First-principles data

1. dissociation of adsorbed SiHF into adsorbed SiF and H on Mo(321): harmonic transition-state theory on rev-vdW-DF2 (remark: this method missed its lab check on barriers) log10(kf/s⁻¹) at 200 °C 13.0, log10(kf/s⁻¹) at 300 °C 13.1, log10(kf/s⁻¹) at 400 °C 13.1, log10(k_rev/s⁻¹) at 300 °C, per site at unit coverages 8.6
2. reaction Ru(C2H5)Cp(CO)2* + H* → RuCp(CO)2* + C2H6* on Ru(0001): harmonic transition-state theory on RPBE//rev-vdW-DF2 200 °C forward rate constant per site at unit coverages, log10(k/s⁻¹) 1.6, 300 °C forward rate constant per site at unit coverages, log10(k/s⁻¹) 3.7, 400 °C forward rate constant per site at unit coverages, log10(k/s⁻¹) 5.1, log10(k_rev/s⁻¹) at 300 °C, per site at unit coverages -9.1